According to HSE06 on r2SCAN+rVV10 geometries, carbon-doped HfO2, monoclinic P21/c polymorph, 3.12% anion-site substitution, 3.12% of O sites vacant as compensation (stress-free, Hf32C2O60 cell) (remark: not checked against measurements) has a highest filled level relative to the polar Pca21 phase's (aligned at the anions) of -2.03 eV and a lowest empty level relative to the polar Pca21 phase's (aligned at the anions) of -0.16 eV.

According to HSE06 on r2SCAN+rVV10 geometries, HfO2 in the monoclinic P21/c phase with cation-site fractions of 12.5% La and 6.25% Si and a compensating O-site vacancy fraction of 3.12% (stress-free, one quasi-random Hf26La4Si2O62 cell) (remark: not checked against measurements; a more distorted form of the stress-free monoclinic phase is lower) has a highest filled level relative to the polar Pca21 phase's (aligned at the anions) of -0.01 eV and a lowest empty level relative to the polar Pca21 phase's (aligned at the anions) of -0.33 eV.

At the HSE06 on r2SCAN+rVV10 geometries level, monoclinic (P21/c) Hf0.5Zr0.5O2 with Ba on 6.25% of the cation sites and Ta on 12.5% of the cation sites (stress-free, one quasi-random Hf13Zr13Ta4Ba2O64 cell) (remark: not checked against measurements; the monoclinic phase is strongly distorted) shows a highest filled level relative to the polar Pca21 phase's (aligned at the anions) of -0.21 eV and a lowest empty level relative to the polar Pca21 phase's (aligned at the anions) of 0.14 eV.

At the HSE06 on r2SCAN+rVV10 geometries level, tetragonal (P42/nmc) Hf0.75Zr0.25O2 with Ca on 6.25% of the cation sites and compensating vacancies on 3.12% of the O sites (stress-free, one quasi-random Hf23Zr7Ca2O62 cell) (remark: not checked against measurements; the tetragonal cell is distorted, and is tetragonal only on average) shows a highest filled level relative to the polar Pca21 phase's (aligned at the anions) of -0.01 eV and a lowest empty level relative to the polar Pca21 phase's (aligned at the anions) of 0.59 eV.